Calculated properties

## H$_{2}$ adsorbed on Si-terminated IrSi(011) (axes b < a < c)
rev-vdW-DF2 results
H-H bond length within the adsorbate: 0.75 Å

## 3C-SiC (F-43m) with Ga on 3.7% of the Si sites (1.8×10²¹ cm⁻³), periodic array of neutral dopants, at the undoped r2SCAN lattice, no spin-orbit coupling
LAK on r²SCAN geometries results
remark: not checked against measurements; the Fermi level is uncertain
Fermi level below the valence band edge: 0.194 eV
Fermi level below the conduction band edge: 2.223 eV

## gaseous SnHBr2, name: dibromohydridotin
ωB97M-V//ωB97X-D3(BJ) results
remark: not checked against measurements
vertical ionization energy: 8.87 eV
adiabatic ionization energy: 7.96 eV
vertical electron affinity: 2.57 eV
adiabatic electron affinity: 3.29 eV
anion vertical detachment energy: 3.73 eV

## hafnium zirconate [Pc], complex of a F dopant on an O site and an Al dopant on a Hf site, polar orthorhombic phase, alternating Hf/Zr (001) layers, charge state 0, O site coordinated by 2 Hf (2.04–2.13 Å) and 1 Zr (2.17 Å)
DFT (r2SCAN) results
Bader charge of O (one atom 2.0 Å from the defect's centre): -1.40 e
Bader charge of O (one atom 2.2 Å from the defect's centre): -1.41 e
Bader charge of O (one atom 2.3 Å from the defect's centre): -1.42 e
Bader charge of O (one atom 2.5 Å from the defect's centre): -1.43 e
Bader charge of O (one atom 2.7 Å from the defect's centre): -1.27 e
Bader charge of O (one atom 2.9 Å from the defect's centre, the lower in value of 2 sorts there): -1.40 e

## bare TiN(100) compared with a-Si$_{3}$N$_{4}$ terminated by 4.3 NH$_{2}$ and 4.3 NH groups per nm², initial uptake of (2,4-dimethylpentadienyl)(ethylcyclopentadienyl)ruthenium after the inhibitor 3-hexyne (100 Pa; a layer with a one-molecule gap in each cell wherever it stays), P$_{prec}$ = 10 Pa
transition-state theory on rev-vdW-DF2//r²SCAN+rVV10 (no better than guessing on published processes) results
remark: this method missed its lab check on sticking probabilities; first steps on ideal surfaces, not a film's selectivity; one patch of a glass that a learned potential made; the limits are for a further step that takes 1 s or no time; the slab has a lower form; this approach missed its lab check on selectivity; uptake on Si3N4 may be too low; uptake on TiN(100) may be too low
lower limit of log10 of the uptake rate on TiN(100) over that on Si3N4 (150 °C): 0.1
lower limit of log10 of the uptake rate on TiN(100) over that on Si3N4 (250 °C): 3.3
upper limit of log10 of the uptake rate on TiN(100) over that on Si3N4 (150 °C): 10.7
upper limit of log10 of the uptake rate on TiN(100) over that on Si3N4 (250 °C): 7.4

## Si$_{3}$Ge:N (P-4m2, 4.17% of Si sites, [N] = 1.5×10²¹ cm⁻³), ordered alloy, periodic array of neutral dopants, site beside 4 Si, at the undoped r2SCAN lattice, site symmetry m, no spin-orbit coupling
TASK on r²SCAN geometries results
remark: not checked against measurements; another form is close in energy, and other methods may prefer it
magnetic moment per dopant: 1 μB
magnetic moment on N: 0.06 μB
magnetic moment on N's neighbors: 0.29 μB

## Ru(0001)-(2×2) with 0.25 ML of O in hcp sites, C atom (in C8H10O2Ru; bonded to 2 H, C and Ru; one of 2 alike) of the adsorbed product of the step Ru(dmbd)(CO)3 → Ru(dmbd)(CO)2* + CO* (dmbd = 2,3-dimethylbutadiene), surface coverage 0.99 nm⁻²
r²SCAN ΔSCF on r²SCAN+rVV10 geometries results
remark: not checked against measurements; the product may have lower forms
core-level C 1s binding-energy shift (relative to C bonded to 2 H, C and Ru in gaseous Ru(dmbd)(CO)3, after adding the adsorbate-free surface's work function): -1.16 eV
initial-state part of the C 1s shift (relative to C bonded to 2 H, C and Ru in gaseous Ru(dmbd)(CO)3, after adding the adsorbate-free surface's work function): 0.86 eV
final-state (screening) part of the C 1s shift (relative to C bonded to 2 H, C and Ru in gaseous Ru(dmbd)(CO)3, after adding the adsorbate-free surface's work function): -2.02 eV

## reaction Nb(N(CH3)2)2* → Nb(N(CH3)2)* + N(CH3)2* on Si-terminated NbSi2(10-12)
optB88-vdW//rev-vdW-DF2 results
remark: the same calculation in rev-vdW-DF2 missed its lab check
activation barrier from the adsorbed reactant: 0.57 eV

## one chlorine atom on defect-free free-standing hexagonal bilayer SiO$_{2}$
r²SCAN+rVV10 results
remark: r2SCAN+rVV10 missed the one such barrier measured
energy relative to the free atom (at the transition state for passing through): 0.42 eV
energy relative to ½ Cl2 (at the transition state for passing through): 1.71 eV

## the aqueous conversion of [Cd(C2O4)(H2O)4] (octahedral, singlet, ligand bound by 2 carboxyl O) to [Cd(C2O4)(H2O)3] (trigonal bipyramidal, singlet, ligand bound by 2 carboxyl O), balanced by liquid water; ligand, in any protonation state: oxalate
ωB97M-V/SMD//B3LYP-D4 with no outer waters results
remark: not checked against measurements
standard Gibbs energy change at 25 °C: 5.8 kJ/mol

## intermediate in the aqueous cleavage of the Si-O bond of Si(CH3)(OH)2-OSiH3 (a cluster model of a low-k organosilicate) by NH2O⁻, 3 further explicit waters, etchant at 1 mol/L, associative path; at this point: adduct
ωB97M-V/SMD//B3LYP-D4 results
Si-O Wiberg bond order (bond to the leaving group): 0.54
intrinsic atomic orbital charge on the central Si: 1.77 e
intrinsic atomic orbital charge on the leaving O: -1.05 e

## m-ZrO$_{2}$ ($\bar{1}$01) slab in vacuum (P21/c, 8 cation layers), adsorbate: O as peroxide, atoms added per face per cell: 1, cell area: 35 Å²
r²SCAN+rVV10 results
remark: not checked against measurements
mean bond length of O bound to 3 cations (at the face with the lower vacuum level): 2.12 Å
mean Bader charge of O bound to 3 cations (at the face with the lower vacuum level): -1.30 e
mean bond length of peroxide O bound to 2 cations (at the face with the lower vacuum level): 2.21 Å
mean Bader charge of peroxide O bound to 2 cations (at the face with the lower vacuum level): -0.68 e